DFT results

At the HSE06 hybrid DFT level, an Os-for-Ti substitution in tetragonal strontium titanate in I4/mcm (charge +3, spin 1/2, about C1 symmetry, nucleus: Ti with 6 O at 1.86 to 2.11 Å, 4.0 Å from the atom with the most spin, mean of 2 alike) (remark: not checked against measurements; some of the distortion may be the host's own) shows a C_Q(⁴⁷Ti) of 21.3 MHz and an EFG asymmetry parameter η of 0.28. According to PBEsol on HSE06 geometries, a Ti-for-Hf substitution next to a Lu-for-Hf substitution in monoclinic hafnium oxide (charge 0, spin 1/2, about C1 symmetry, nucleus: Ti with 7 O at 1.82 to 2.24 Å, part of the defect, 2.08 Å from the atom with the most spin) (remark: not checked against measurements) has a C_Q(⁴⁷Ti) of 21.0 MHz. At the HSE06 hybrid DFT level, a Cr-for-Ti substitution in anatase (titanium dioxide) (charge +1, spin 1/2, about Cs symmetry, nucleus: Ti with 6 O at 1.87 to 2.02 Å, 3.0 Å from the atom with the most spin, mean of 2 alike) (remark: not checked against measurements) shows a C_Q(⁴⁷Ti) of 10.9 MHz and an EFG asymmetry parameter η of 0.23. At the PBEsol on HSE06 geometries level, a Zr-for-Al substitution next to a Ti-for-Al substitution in wurtzite aluminum nitride in P6_3mc (charge 0, spin 1, about Cs symmetry, nucleus: Ti with 4 N at 1.99 to 2.10 Å, part of the defect and with the most spin) (remark: not checked against measurements; the ground state is unsure) shows a C_Q(⁴⁷Ti) of 19.3 MHz.